MACE-MPA-0 (machine-learned potential) predicts that Hf6C3O2 in C2/m has a formation energy of -1.59 eV/atom.

LAK predicts that Y3RhPd2Ga3 in P-62m (remark: doubtful: it includes the strain energy of another functional's geometry) has a formation energy of -0.85 eV/atom.

DFT-PBEsol predicts that AuCuF6 in P2_1/c has a formation energy of -1.17 eV/atom.

SCAN+rVV10 gives K2NbCl2Br4 in C2/m (remark: doubtful: it includes the strain energy of another functional's geometry) a formation energy of -1.71 eV/atom.